Calculated properties

* reaction Rh(hfac)(CO)$_{2}$* → Rh(hfac)(CO)* + CO* on Rh(111) precovered with 23.5 B per nm², 1.57 nm² cell, hfac: hexafluoroacetylacetonate: r²SCAN+rVV10//rev-vdW-DF2 (remark: the same calculation in rev-vdW-DF2 missed its lab check on clean surfaces' barriers; the layer has a lower arrangement that the search missed; the barrier may be too high, as the path starts above the reactants' lowest state; the surface itself rearranges; the search may have missed a lower arrangement of the layer; the slab's lower magnetic state isn't used) saddle-point energy with respect to the gaseous reactant -3.14 eV, TS energy shift, covered minus clean surface, gas-referenced 0.68 eV
* rutile O$_{2}$Sn, Hg substituting for Sn, minimum-energy configuration at every charge state: DFT-HSE06 (remark: the supercell may bias an open shell's anisotropy; not checked against measurements) change in formation energy per unit tensile biaxial strain in the (001) plane for charge state +1 with the Fermi level at the valence band maximum 45 meV/%, ∂E$_{form}$/∂ε for [100] uniaxial loading with free lateral relaxation, tensile strain positive, charge +1, Fermi energy at the VBM 9 meV/%
* In-Ga-Zn oxide (amorphous, 5:1:3 metal atomic ratio), O atom (bonded to 2 In, 1 Ga and 1 Zn; to 1 In, 1 Ga and 2 Zn without the defect; 1.74 Å from the defect) at an O vacancy holding one H (charge +1; as H on metal; the missing O was bonded to 2 In and 2 Zn; nearest metals In at 1.9 Å, Zn at 2.0 Å, Zn at 2.4 Å, In at 2.6 Å and Ga at 3.5 Å): HSE06 on r²SCAN geometries (remark: such values missed their lab check; a learned potential made the glass; the sign means little, as η is near 1) C_Q(¹⁷O) 2.57 MHz
* β-Si$_{3}$N$_{4}$(0001) (OH: 6.0 nm⁻², NH: 6.0 nm⁻²), band of the O-H stretch of hydrogen-bonded OH bonded to Si (the higher in wavenumber of 2 such; 2 modes per cell) at the reacting site after the step O-H* + Hf(NMe2)4 → O-Hf(NMe2)3* + HNMe2, in-plane cell area of 1.5 nm²: rev-vdW-DF2 (remark: such values missed their lab check in r2SCAN+rVV10; the product may have lower forms) intensity-weighted harmonic frequency ΣI_iω_i/ΣI_i 3329 cm^-1
* a single Cr adatom on Pt(111): r²SCAN+rVV10 nearest-neighbour distance to Pt at the preferred adsorption site 2.51 Å, h$_{ad}$ at the global-minimum site (zero at the clean surface's outermost atom) 1.93 Å, Bader charge q in the most favorable site 0.94 e, abs(m$_{s}$) of the adatom from Hirshfeld partitioning, lowest-energy adsorption site 3.94 μ_B, hcp-hollow energy minus fcc-hollow energy 0.039 eV
* gaseous Ti(NMe2)3(OSiH3), name: tris(dimethylamido)(siloxo)titanium: ωB97M-V//ωB97X-D3(BJ) N 2p component of the MO emptied upon vertical ionization 67 %, H 1s component of the MO emptied upon vertical ionization 17 %, Ti 3d component of the MO emptied upon vertical ionization 10 %, r$_{rms}$ (ionized orbital, vertical ionization) 1.6 Å
* a-In-Zn-O (cation ratio In:Zn = 1:5), O atom (neighbours Zn at 1.90 Å (which has 3 O), Zn at 2.02 Å (4 O), Zn at 2.09 Å (4 O), In at 2.24 Å (5 O); 2.25 Å from the defect) at an O vacancy holding one H (charge +1; as H on metal; the missing O was bonded to 4 Zn; nearest metals Zn at 1.9 Å, Zn at 2.0 Å, Zn at 2.1 Å, Zn at 2.1 Å and Zn at 3.5 Å): HSE06 on r²SCAN geometries (remark: such values missed their lab check; a learned potential made the glass; the sign means little, as η is near 1) C_Q(¹⁷O) 2.21 MHz, EFG tensor asymmetry 0.84
* a-In-Ga-O (cation ratio In:Ga = 1:1), O atom (bonded to 2 In and 2 Ga at 1.82 to 2.20 Å), defect-free, melt-quenched sample 8: DFT-r2SCAN (remark: such values missed their lab check; a learned potential made the glass) C_Q(¹⁷O) -2.11 MHz, EFG tensor asymmetry 0.88